DFT results

When an O vacancy near the interface of m-HfO2(001) on a-SiO2 (2.2 Å into the amorphous SiO2 from interface 1, total charge 0, reaction: Si-Si + H2O → Si-OH + H-Si) is calculated with r2SCAN+rVV10 + transition-state theory with a kT/h prefactor (remark: one path at one site in one model; a route with other bond changes is lower; an end point may not be fully relaxed; may include a change elsewhere in the stack; not checked against measurements), the log₁₀ of the forward reaction rate (s⁻¹) including zero-point energy at 125 °C is -4.5, the log₁₀ of the forward reaction rate (s⁻¹) including zero-point energy at 400 °C is 2.9, the log10 of the backward rate constant in s⁻¹, including ZPE correction, at 125 °C is -18.8 and the log10 of the backward rate constant in s⁻¹, including ZPE correction, at 400 °C is -5.6.
When a regular Hf-O bond near the interface of amorphous HfO2 on amorphous InGaZn4O7 (0.9 Å into the amorphous HfO2 from interface 1, total charge 0, reaction: Hf-O + H2 → Hf-H + H-O) is calculated with HSE06 + transition-state theory with a kT/h prefactor (remark: one path at one site in one model; the reactants have a lower arrangement; not checked against measurements), the log₁₀ of the forward reaction rate (s⁻¹) including zero-point energy at 125 °C is 11.0 and the log₁₀ of the forward reaction rate (s⁻¹) including zero-point energy at 400 °C is 12.0.
When near-interface regular Hf–O bond, a-HfO2 on a-In2O3 (1.5 Å into the amorphous HfO2 from interface 2, total charge 0, reaction: Hf-O + H2O → Hf-OH + H-O) is calculated with r2SCAN + transition-state theory with a kT/h prefactor (remark: one path at one site in one model; the bonds that change differ from those named; not checked against measurements), the log₁₀ of the forward reaction rate (s⁻¹) including zero-point energy at 125 °C is 3.1, the log₁₀ of the forward reaction rate (s⁻¹) including zero-point energy at 400 °C is 7.3, the log10 of the backward rate constant in s⁻¹, including ZPE correction, at 125 °C is 8.8 and the log10 of the backward rate constant in s⁻¹, including ZPE correction, at 400 °C is 10.7.
When a near-interface N dangling bond back-bonded to two Si for Si3N4 on Si(001) (3.3 Å into the amorphous Si3N4 from interface 1, total charge 0, reaction: N-H + H′2 → N-H′ + HH′) is calculated with HSE06 + transition-state theory with a kT/h prefactor (remark: one path at one site in one model; not checked against measurements), the log₁₀ of the forward reaction rate (s⁻¹) including zero-point energy at 125 °C is -23.3, the log₁₀ of the forward reaction rate (s⁻¹) including zero-point energy at 400 °C is -8.3, the log10 of the backward rate constant in s⁻¹, including ZPE correction, at 125 °C is -27.0 and the log10 of the backward rate constant in s⁻¹, including ZPE correction, at 400 °C is -10.5.
When a Si dangling bond back-bonded to three Si atoms near the Al2O3/Si(001) interface (0.9 Å into the Si from interface 1, the upper (001) face of Si against Al2O3, total charge 0, reaction: Si• + H2 → Si-H + H) is calculated with r2SCAN+rVV10 + transition-state theory with a kT/h prefactor (remark: one path at one site in one model; the bonds that change differ from those named; the released atom ends up bonded, not free; the same calculation in HSE06 missed its lab check), the log₁₀ of the forward reaction rate (s⁻¹) including zero-point energy at 125 °C is 2.3, the log₁₀ of the forward reaction rate (s⁻¹) including zero-point energy at 400 °C is 6.9, the log10 of the backward rate constant in s⁻¹, including ZPE correction, at 125 °C is -4.4 and the log10 of the backward rate constant in s⁻¹, including ZPE correction, at 400 °C is 2.9.
We ran r2SCAN + transition-state theory with a kT/h prefactor on a Si dangling bond (backed by two Si and one O) near the interface of SiO2 on Si(001) (1.2 Å into the Si from interface 1, total charge 0, reaction: Si• + NH3 → Si-NH2 + H) (remark: one path at one site in one model; the released atom ends up bonded, not free; an end point may not be fully relaxed; more than one step, with one saddle converged; not checked against measurements) and found that its log₁₀ of the forward reaction rate (s⁻¹) including zero-point energy at 125 °C is 8.3 and its log₁₀ of the forward reaction rate (s⁻¹) including zero-point energy at 400 °C is 10.4.
We ran HSE06 + transition-state theory with a kT/h prefactor on Si dangling-bond defect of the N_2O≡Si type near the interface of Si4O5N2 on Si(001) (1.9 Å into the amorphous Si4O5N2 from interface 1, total charge +1, reaction: Si-H + H on an anion → bare Si + H2) (remark: one path at one site in one model; the bonds that change differ from those named; the reactants have a lower arrangement; not checked against measurements) and found that its log₁₀ of the forward reaction rate (s⁻¹) including zero-point energy at 125 °C is 2.7 and its log₁₀ of the forward reaction rate (s⁻¹) including zero-point energy at 400 °C is 7.1.
We ran HISS + transition-state theory with a kT/h prefactor on near-interface regular Al–O bond, a-Al2O3 on a-InGaZn4O7 (0.9 Å into the amorphous Al2O3 from interface 1, total charge 0, reaction: Al-O + H2 → Al-H + H-O) (remark: one path at one site in one model; the reactants have a lower arrangement; not checked against measurements) and found that its log₁₀ of the forward reaction rate (s⁻¹) including zero-point energy at 125 °C is 0.2 and its log₁₀ of the forward reaction rate (s⁻¹) including zero-point energy at 400 °C is 5.6.
We ran HSE06 + transition-state theory with a kT/h prefactor on oxygen vacancy (V_O) in the vicinity of the Al2O3/GaN(0001) interface (1.1 Å into the amorphous Al2O3 from interface 1, the Ga face, (0001), of GaN against Al2O3, total charge 0, reaction: the O vacancy + H2 → 2 H on its cations) (remark: one path at one site in one model; not checked against measurements) and found that its log₁₀ of the forward reaction rate (s⁻¹) including zero-point energy at 125 °C is 8.0, its log₁₀ of the forward reaction rate (s⁻¹) including zero-point energy at 400 °C is 10.3, its log10 of the backward rate constant in s⁻¹, including ZPE correction, at 125 °C is -11.5 and its log10 of the backward rate constant in s⁻¹, including ZPE correction, at 400 °C is -1.3.
When a regular Si-O bond near the interface of SiO2 on the polar faces of 4H-SiC (0.1 Å into the amorphous SiO2 from interface 1, the Si face, (0001), of 4H-SiC against SiO2, total charge 0, reaction: Si-O + H2O → Si-OH + H-O) is calculated with r2SCAN+rVV10 + transition-state theory with a kT/h prefactor (remark: one path at one site in one model; the bonds that change differ from those named; more than one step, with one saddle converged; not checked against measurements), the log₁₀ of the forward reaction rate (s⁻¹) including zero-point energy at 125 °C is -53.2, the log₁₀ of the forward reaction rate (s⁻¹) including zero-point energy at 400 °C is -25.9, the log10 of the backward rate constant in s⁻¹, including ZPE correction, at 125 °C is 10.6 and the log10 of the backward rate constant in s⁻¹, including ZPE correction, at 400 °C is 11.8.
When an O vacancy near the interface of amorphous HfO2 on amorphous Al2O3 (0.1 Å into the amorphous Al2O3 from interface 1, total charge 0, reaction: the O vacancy + H2 → 2 H on its cations) is calculated with r2SCAN+rVV10 + transition-state theory with a kT/h prefactor (remark: one path at one site in one model; more than one step, with one saddle converged; a lower spin state wasn't relaxed; not checked against measurements), the log₁₀ of the forward reaction rate (s⁻¹) including zero-point energy at 125 °C is 1.2, the log₁₀ of the forward reaction rate (s⁻¹) including zero-point energy at 400 °C is 6.2, the log10 of the backward rate constant in s⁻¹, including ZPE correction, at 125 °C is -13.3 and the log10 of the backward rate constant in s⁻¹, including ZPE correction, at 400 °C is -2.4.
We ran r2SCAN+rVV10 + transition-state theory with a kT/h prefactor on a Si dangling bond (backed by two N and one O) near the interface of Si2N2O on Si(001) (3.4 Å into the amorphous Si2N2O from interface 2, total charge 0, reaction: Si• + H2 → Si-H + H) (remark: one path at one site in one model; the released atom ends up bonded, not free; not checked against measurements) and found that its log₁₀ of the forward reaction rate (s⁻¹) including zero-point energy at 125 °C is 4.5 and its log₁₀ of the forward reaction rate (s⁻¹) including zero-point energy at 400 °C is 8.2.
We ran HISS + transition-state theory with a kT/h prefactor on near-interface regular Zn–O bond, a-SiO2 on a-InGaZnO4 (0.6 Å into the amorphous SiO2 from interface 1, total charge 0, reaction: Zn-O + H2O → Zn-OH + H-O) (remark: one path at one site in one model; the bonds that change differ from those named; not checked against measurements) and found that its log₁₀ of the forward reaction rate (s⁻¹) including zero-point energy at 125 °C is -12.6, its log₁₀ of the forward reaction rate (s⁻¹) including zero-point energy at 400 °C is -1.9, its log10 of the backward rate constant in s⁻¹, including ZPE correction, at 125 °C is 9.6 and its log10 of the backward rate constant in s⁻¹, including ZPE correction, at 400 °C is 11.2.
We ran HSE06 + transition-state theory with a kT/h prefactor on a Si dangling bond (backed by three Si) near the interface of HfSiO4 on Si(001) (0.5 Å into the Si from interface 2, the lower (001) face of Si against HfSiO4, total charge +1, reaction: Si-H + H in a bond of the channel → bare Si + H2) (remark: one path at one site in one model; the H2 is bound to the site; this method missed its lab check) and found that its log₁₀ of the forward reaction rate (s⁻¹) including zero-point energy at 125 °C is 4.5, its log₁₀ of the forward reaction rate (s⁻¹) including zero-point energy at 400 °C is 8.1, its log10 of the backward rate constant in s⁻¹, including ZPE correction, at 125 °C is 6.5 and its log10 of the backward rate constant in s⁻¹, including ZPE correction, at 400 °C is 9.3.
We ran HISS + transition-state theory with a kT/h prefactor on host O atom near the interface of a-HfO2 on a-In3GaZn2O8 (1.7 Å into the amorphous In3GaZn2O8 from interface 1, total charge +1, reaction: O-H → H on another O, sought towards the channel's middle) (remark: one path at one site in one model; not checked against measurements) and found that its log₁₀ of the forward reaction rate (s⁻¹) including zero-point energy at 125 °C is 4.4 and its log₁₀ of the forward reaction rate (s⁻¹) including zero-point energy at 400 °C is 8.1.
When an O vacancy near the interface of amorphous Al2O3 on bixbyite In2O3(001) (5.2 Å into the amorphous Al2O3 from interface 1, total charge 0, reaction: the O vacancy + H2 → 2 H on its cations) is calculated with RPBE + transition-state theory with a kT/h prefactor (remark: one path at one site in one model; not checked against measurements), the log₁₀ of the forward reaction rate (s⁻¹) including zero-point energy at 125 °C is 0.7, the log₁₀ of the forward reaction rate (s⁻¹) including zero-point energy at 400 °C is 5.9, the log10 of the backward rate constant in s⁻¹, including ZPE correction, at 125 °C is -14.0 and the log10 of the backward rate constant in s⁻¹, including ZPE correction, at 400 °C is -2.8.
When a near-interface Si dangling-bond defect (two Ge neighbors, one Si neighbor) in HfO2/SiO2/strained Si0.75Ge0.25(001) (lattice-matched in plane to Si) (0.6 Å into the Si0.75Ge0.25 from interface 4, the lower (001) face of Si0.75Ge0.25 against SiO2, total charge 0, reaction: Si• + H2 → Si-H + H) is calculated with r2SCAN + transition-state theory with a kT/h prefactor (remark: one path at one site in one model; the released atom ends up bonded, not free; an end point may not be fully relaxed; the same calculation in HSE06 missed its lab check), the log₁₀ of the forward reaction rate (s⁻¹) including zero-point energy at 125 °C is 2.3 and the log₁₀ of the forward reaction rate (s⁻¹) including zero-point energy at 400 °C is 6.9.
When O vacancy in the vicinity of the a-InGaZnO4/a-Al2O3 interface (5.1 Å into the amorphous Al2O3 from interface 2, total charge +1, reaction: H in the O vacancy → the vacancy + H on a nearby anion) is calculated with r2SCAN + transition-state theory with a kT/h prefactor (remark: one path at one site in one model; not checked against measurements), the log₁₀ of the forward reaction rate (s⁻¹) including zero-point energy at 125 °C is -11.6, the log₁₀ of the forward reaction rate (s⁻¹) including zero-point energy at 400 °C is -1.3, the log10 of the backward rate constant in s⁻¹, including ZPE correction, at 125 °C is 10.2 and the log10 of the backward rate constant in s⁻¹, including ZPE correction, at 400 °C is 11.5.
When near-interface regular Hf–O bond, a-HfO2 on a-InGaZnO4 (1.5 Å into the amorphous HfO2 from interface 2, total charge 0, reaction: Hf-O + H2 → Hf-H + H-O) is calculated with HSE06 + transition-state theory with a kT/h prefactor (remark: one path at one site in one model; an end point may not be fully relaxed; not checked against measurements), the log₁₀ of the forward reaction rate (s⁻¹) including zero-point energy at 125 °C is 3.6, the log₁₀ of the forward reaction rate (s⁻¹) including zero-point energy at 400 °C is 7.6, the log10 of the backward rate constant in s⁻¹, including ZPE correction, at 125 °C is 8.9 and the log10 of the backward rate constant in s⁻¹, including ZPE correction, at 400 °C is 10.8.
When a threefold-coordinated Ga atom with one dangling bond and three N neighbours, near the interface between Si3N4 and the polar faces of GaN (0.6 Å into the GaN from interface 1, the Ga face, (0001), of GaN against Si3N4, total charge 0, reaction: Ga• + H2 → Ga-H + H) is calculated with RPBE + transition-state theory with a kT/h prefactor (remark: one path at one site in one model; the released atom ends up bonded, not free; the H2 is bound to the site; not checked against measurements), the log₁₀ of the forward reaction rate (s⁻¹) including zero-point energy at 125 °C is 5.4, the log₁₀ of the forward reaction rate (s⁻¹) including zero-point energy at 400 °C is 8.7, the log10 of the backward rate constant in s⁻¹, including ZPE correction, at 125 °C is -1.0 and the log10 of the backward rate constant in s⁻¹, including ZPE correction, at 400 °C is 4.9.
We ran HSE06 + transition-state theory with a kT/h prefactor on O vacancy in the vicinity of the a-In3GaZn2O8/a-Al2O3 interface (0.4 Å into the amorphous In3GaZn2O8 from interface 1, total charge +2, reaction: H in the O vacancy + H on a nearby anion → the vacancy + H2) (remark: one path at one site in one model; not checked against measurements) and found that its log₁₀ of the forward reaction rate (s⁻¹) including zero-point energy at 125 °C is 0.5, its log₁₀ of the forward reaction rate (s⁻¹) including zero-point energy at 400 °C is 5.8, its log10 of the backward rate constant in s⁻¹, including ZPE correction, at 125 °C is 6.5 and its log10 of the backward rate constant in s⁻¹, including ZPE correction, at 400 °C is 9.4.
When a Si dangling bond (Si₂Ge back-bonds) near the interface of SiO2 with Si0.5Ge0.5(001) strained to the Si lattice (0.8 Å into the Si0.5Ge0.5 from interface 2, total charge 0, reaction: Si• + HF → Si-F + H) is calculated with HSE06 + transition-state theory with a kT/h prefactor (remark: one path at one site in one model; the bonds that change differ from those named; the released atom ends up bonded, not free; not checked against measurements), the log₁₀ of the forward reaction rate (s⁻¹) including zero-point energy at 125 °C is -2.2, the log₁₀ of the forward reaction rate (s⁻¹) including zero-point energy at 400 °C is 4.2, the log10 of the backward rate constant in s⁻¹, including ZPE correction, at 125 °C is -11.8 and the log10 of the backward rate constant in s⁻¹, including ZPE correction, at 400 °C is -1.5.
We ran HSE06 + transition-state theory with a kT/h prefactor on a regular O atom near the interface of amorphous Al2O3 on β-Ga2O3(-201) (2.6 Å into the amorphous Al2O3 from interface 2, total charge +1, reaction: O-H → H on another O, sought towards the channel's middle) (remark: one path at one site in one model; not checked against measurements) and found that its log₁₀ of the forward reaction rate (s⁻¹) including zero-point energy at 125 °C is 10.8 and its log₁₀ of the forward reaction rate (s⁻¹) including zero-point energy at 400 °C is 11.9.
When a threefold-coordinated Ga atom with one dangling bond and three N neighbours, near the interface between SiO2 and the polar faces of GaN (0.7 Å into the GaN from interface 1, the Ga face, (0001), of GaN against SiO2, total charge 0, reaction: Ga• + H2O → Ga-OH + H) is calculated with HISS + transition-state theory with a kT/h prefactor (remark: one path at one site in one model; the dangling bond's spin starts on another atom; the released atom ends up bonded, not free; more than one step, with one saddle converged; not checked against measurements), the log₁₀ of the forward reaction rate (s⁻¹) including zero-point energy at 125 °C is -10.4 and the log₁₀ of the forward reaction rate (s⁻¹) including zero-point energy at 400 °C is -0.7.